Simulation summary

compound & symmetry & functional & result & measured \\
\hline
InAlN2 & P3m1 & DFT-PBEsol & C33 333.1 GPa; C44 62.37 GPa; Poisson's ratio (Hill) 0.297; empirically estimated Vickers hardness 11.48 GPa; polycrystalline longitudinal sound velocity 6.947 km s⁻¹; shear sound speed (polycrystalline) 3.731 km s⁻¹ & - \\
silver copper bromide Ag₃CuBr₄ & R-3m, no. 166 & GFN1-xTB (tight binding) & C33 74.42 GPa; C44 17.95 GPa & - \\
HfZrC2 & P4/mmm & DFT-PBE & C33 490.4 GPa; C44 161.3 GPa; Poisson's ratio (Hill) 0.202; polycrystalline longitudinal sound velocity 6.971 km s⁻¹; shear sound speed (polycrystalline) 4.261 km s⁻¹; Debye temperature Θ_D from the average sound velocity 598.7 K & - \\
indium niobium sulfide InNbS₄ & R-3m, no. 166 & DFT (LDA) & C33 118.6 GPa; C44 25.57 GPa & - \\
CdI2-type Br₂Mg & P-3m1, no. 164 & PBE+D4 & C33 21.13 GPa; C44 4.77 GPa; Poisson's ratio (Hill) 0.261 & - \\
lead tin iodide PbSnI₆ & R3, no. 146 & PBE+D3 & C33 18.35 GPa; C44 4.91 GPa; Poisson's ratio (Hill) 0.302 & - \\
wurtzite BP & - & DFT-PBEsol & C33 464.7 GPa; C44 133.6 GPa & - \\
WZ AlAs & - & DFT (LDA) & C33 154.3 GPa; C44 32.11 GPa; Poisson's ratio (Hill) 0.278; empirically estimated Vickers hardness 5.990 GPa; polycrystalline longitudinal sound velocity 5.837 km s⁻¹; shear sound speed (polycrystalline) 3.239 km s⁻¹ & AlAs (F-43m): Poisson's ratio = 0.27, longitudinal speed of sound = 5.7 km/s (approximate, derived from GaAs/AlAs superlattice line frequencies with elastic model, along growth axis, Raman folded acoustic phonons); AlAs (sphalerite, F-43m): microindentation hardness = 5 GPa (50 g load) \\